First-principles data

[PBEsol] zinc titanium nitride (ZnTiN2) [I-42d, tetragonal] (remark: without LO-TO splitting): top zone-centre optical mode = 758 1/cm
[r2SCAN] ordered LaTa0.5Nb0.5S4 [C2, monoclinic]: me* = 0.57 m₀
[r²SCAN+D3(BJ)] Mg2 N3 P1 [Cmc2_1, orthorhombic] (remark: without LO-TO splitting): top zone-centre optical mode = 1014 1/cm
[LDA] Al2 Ni1 Pt1 [Fm-3m, cubic]: ΔEf = -0.85 eV per atom
[HSE06] InCuHgSiS4 [I-4], on the lattice of AgCuHgSiS4 (remark: doubtful): calculated bandgap = 0.23 eV
[GFN1-xTB (tight binding)] As5 B1 Ga2 In2 [I-4m2, tetragonal] (remark: without LO-TO splitting): top zone-centre optical mode = 519 1/cm
[r2SCAN] spinel zinc gallium oxide: calculated bandgap = 3.18 eV
[SCAN] Ta3Ti2CN4 [P-6m2], on the lattice of Ta3V2CN4: net magnetization = 0.13 Bohr magnetons per atom